Calculated properties

Calculations on an unsupported 8-cation-layer Hf0.5Zr0.5O2 (011) slab cleaved from the monoclinic P21/c phase (layered Hf/Zr ordering, 1 adsorbed HF per face, 38 Å² surface cell) with r2SCAN+rVV10 (remark: not checked against measurements; sensitive to the arrangement of H) yield an eff. coordination no., cation layer 1 from the higher-vacuum-level side of 5.8, an eff. coordination no., cation layer 2 from the higher-vacuum-level side of 6.7, an eff. coordination no., cation layer 3 from the higher-vacuum-level side of 6.8, an eff. coordination no., cation layer 4 from the higher-vacuum-level side of 6.7, an eff. coordination no., cation layer 5 from the higher-vacuum-level side of 6.7 and an eff. coordination no., cation layer 6 from the higher-vacuum-level side of 6.8.